## ScIrSb (space group F-43m), (111) surface
RPBE results
RPBE dissociative adsorption energy of CH4 (adjacent fragments): -0.05 eV